Zn3V2O8 (P-1), at 10 GPa by DFT (PBEsol) (remark: doubtful: the cell isn't fully relaxed; without LO-TO splitting) → highest-frequency Γ mode without LO–TO splitting 872 cm⁻¹
ZnMgLi$_{2}$N$_{2}$ (R3m, No. 160), +4.5% [11$\bar{2}$0]/[1$\bar{1}$00] shear strain by r2SCAN+D4 (remark: without LO-TO splitting) → highest-frequency Γ mode without LO–TO splitting 576 cm⁻¹
NaHClBr (Cm, No. 8), (100) biaxial strain, ε$_{∥}$ = +1.5%, ε$_{⊥}$ = 0 by r2SCAN+D3(BJ) (remark: without LO-TO splitting) → highest-frequency Γ mode without LO–TO splitting 1363 cm⁻¹
GaTlAg$_{2}$O$_{4}$ (P$\bar{3}$m1, No. 164) by DFT (PBEsol) (remark: without LO-TO splitting) → highest-frequency Γ mode without LO–TO splitting 634 cm⁻¹
AlAcSrO$_{4}$ (I4mm, No. 107) by r2SCAN meta-GGA (remark: without LO-TO splitting) → highest-frequency Γ mode without LO–TO splitting 614 cm⁻¹
RbCsGeBr$_{4}$ (I4mm, No. 107), ε$_{biax}$ = -2% in the (110) plane by r2SCAN+D3(BJ)-ATM (remark: without LO-TO splitting) → highest-frequency Γ mode without LO–TO splitting 141 cm⁻¹
Mn$_{2}$BaSb$_{2}$ (I4/mmm, No. 139), +2% axial strain in the [100] direction by r2SCAN meta-GGA (remark: not the ground state; doubtful; without LO-TO splitting) → highest-frequency Γ mode without LO–TO splitting 177 cm⁻¹
W$_{2}$N (ditungsten nitride) (P6$_{3}$/mmc, No. 194) by r2SCAN meta-GGA (remark: without LO-TO splitting) → highest-frequency Γ mode without LO–TO splitting 575 cm⁻¹
Ga$_{6}$InP$_{7}$ (Imm2, No. 44), ε$_{biax}$ = +1.6% in the (001) plane by r2SCAN meta-GGA (remark: without LO-TO splitting) → highest-frequency Γ mode without LO–TO splitting 378 cm⁻¹
Pt$_{3}$Ru$_{6}$NbTa$_{2}$ (C2/m, No. 12), external pressure of 8 GPa by r2SCAN meta-GGA (remark: without LO-TO splitting) → highest-frequency Γ mode without LO–TO splitting 250 cm⁻¹
MnSr$_{2}$O$_{2}$Cl$_{2}$ (I4/mmm, No. 139), +1.6% axial strain in the [001] direction by r2SCAN meta-GGA (remark: without LO-TO splitting) → highest-frequency Γ mode without LO–TO splitting 497 cm⁻¹
LiSbS$_{2}$ (Pnma, No. 62) by r2SCAN+D3(BJ) (remark: without LO-TO splitting) → highest-frequency Γ mode without LO–TO splitting 451 cm⁻¹